Compound; Symmetry; Theory; Remark; Net moment [μB/atom]
Cs2Ba4CuZn4Ge5Si24; I-4; DFT (r2SCAN); -; 0.00
ZrZn3Al2; P4/mmm; DFT (r2SCAN); -; 0.00
Pr4Th6H6Se15; P-6; DFT (r2SCAN); 4f moments left out; 0.00
Al9O(TeO6)4(OH); Cm; DFT (r2SCAN); -; 0.00